Simulation summary

tetragonal SrPbLi<sub>2</sub>H<sub>6</sub> (space group P4/mmm, #123) was studied in PET-OMat-S (machine-learned potential), where its C44 equals 31.55 GPa.
rhombohedral SnSi<sub>6</sub>C<sub>7</sub> (space group R3m, #160) was studied in LAK, where its calculated direct band gap equals 3.115 eV.
HfZr3O8 (space group P-4m2) (-2% uniaxial strain along [001]) was studied in DFT (PBE), where its unit cell dimension a equals 3.624 angstrom, its c-axis lattice parameter equals 10.33 angstrom, its density equals 7.099 g/cm³, its average nearest-neighbor distance equals 2.084 angstrom, its shortest O nearest-neighbour distance equals 2.081 angstrom and its longest O–neighbour distance in the first coordination sphere equals 2.087 angstrom.
Zr6AlSiC4 (space group P-6m2) was studied in optB88-vdW, where its volume per atom equals 15.6 Å³/atom.